Calculated properties

## half-Heusler TiNiSi, at 10 GPa
DFT-PBEsol results
cell parameter a: 5.420 Å
density: 5.617 g/cm³
avg. NN distance r_NN: 2.347 Å
min. Ti–1NN distance: 2.347 Å
longest Ti–neighbour distance in the first coordination sphere: 2.347 Å
ΔV/V: -5.097 %

## half-Heusler LiMgAs
DFT-PBEsol results
cell parameter a: 6.163 Å
density: 3.013 g/cm³
avg. NN distance r_NN: 2.669 Å
min. As–1NN distance: 2.669 Å
longest As–neighbour distance in the first coordination sphere: 2.669 Å
observed: a = 6.222 Å (antifluorite type)

## rocksalt lanthanum monotelluride (Fm3̄m)
DFT-PBEsol results
cell parameter a: 6.391 Å
density: 6.782 g/cm³
avg. NN distance r_NN: 3.195 Å
observed: a = 6.41 Å (rock-salt), density 6.68 g/cm³ (cubic, theoretical density)

## GeSi3 (Fmm2)
DFT-PBEsol results
cell parameter a: 3.874 Å
cell length b: 9.432 Å
lattice parameter c: 9.543 Å
density: 2.988 g/cm³
avg. NN distance r_NN: 2.360 Å